Calculated properties

According to r²SCAN, interstitial Ni in Ca2GdO3 (space group P-3m1) has a net cell magnetic moment change ΔM for one added Ni atom of 1.88 μ_B.